Calculated properties

gaseous NiMe⁺, triplet, cation of: methylnickel
functional: ωB97X-D3(BJ)
zero point energy (ZPE): 0.940 eV
lowest harmonic vibrational frequency: 511 cm⁻¹
maximum harmonic wavenumber ν̃_max: 3186 cm⁻¹

gaseous AlHCl2⁺, doublet, cation of: dichlorohydridoaluminium
functional: ωB97X-D3(BJ)
zero point energy (ZPE): 0.164 eV

gaseous GaCl(NMe2)⁻, singlet, anion of: chloro(dimethylamido)gallium
functional: ωB97X-D3(BJ)
zero point energy (ZPE): 2.223 eV

gaseous IrO3, name: iridium trioxide
functional: ωB97X-D3(BJ)
zero point energy (ZPE): 0.217 eV

gaseous Ag(MeCp)⁻, doublet, anion of: (methylcyclopentadienyl)silver
functional: ωB97X-D3(BJ)
zero point energy (ZPE): 2.957 eV

gaseous Zn(NHtBu)2⁺, doublet, cation of: bis(tert-butylamido)zinc
functional: ωB97X-D3(BJ)
zero point energy (ZPE): 7.520 eV

gaseous AlMe2(hfac), name: (hexafluoroacetylacetonato)dimethylaluminium
functional: ωB97X-D3(BJ)
zero point energy (ZPE): 3.827 eV

gaseous Fe(OH)2, name: dihydroxoiron
functional: ωB97X-D3(BJ)
zero point energy (ZPE): 0.665 eV
lowest harmonic vibrational frequency: 135 cm⁻¹
maximum harmonic wavenumber ν̃_max: 3969 cm⁻¹

gaseous SiCl⁺, singlet, cation of: chlorosilylidyne radical
functional: ωB97X-D3(BJ)
zero point energy (ZPE): 0.043 eV
ω_harm: 689 cm⁻¹

gaseous SiF3(OSiMe3), name: trifluoro(trimethylsiloxy)silane
functional: ωB97X-D3(BJ)
zero point energy (ZPE): 3.451 eV

gaseous La(NH2)2⁺, singlet, cation of: diamidolanthanum
functional: ωB97X-D3(BJ)
zero point energy (ZPE): 1.324 eV
lowest harmonic vibrational frequency: 119 cm⁻¹
maximum harmonic wavenumber ν̃_max: 3580 cm⁻¹

gaseous C4H2⁺, doublet, cation of: butadiyne
functional: ωB97X-D3(BJ)
zero point energy (ZPE): 1.017 eV
lowest harmonic vibrational frequency: 209 cm⁻¹
maximum harmonic wavenumber ν̃_max: 3384 cm⁻¹

gaseous HCS⁺, singlet, cation of: thioformyl radical
functional: ωB97X-D3(BJ)
zero point energy (ZPE): 0.402 eV

gaseous WCp(CO)2⁺, singlet, cation of: dicarbonyl(cyclopentadienyl)tungsten
functional: ωB97X-D3(BJ)
remark: a ground state's spin is unsure
zero point energy (ZPE): 2.782 eV

gaseous Te(SH)⁻, singlet, anion of: (sulfanyl)tellurium
functional: ωB97X-D3(BJ)
zero point energy (ZPE): 0.236 eV

gaseous SnCp(OH), name: (cyclopentadienyl)(hydroxo)tin
functional: ωB97X-D3(BJ)
zero point energy (ZPE): 2.621 eV